Computed values

crystal & method & remark & ΔE$_{r}$ (each adsorbed species calculated separately) [eV] \\
\hline
Hf(NH$_{3}$)Cl$_{3}$(ads) → HfCl$_{3}$(ads) + NH$_{3}$(ads) on mixed-terminated (Hf/N) HfN(100) & RPBE//rev-vdW-DF2 & this method puts whole depositions too far uphill & 0.24 \\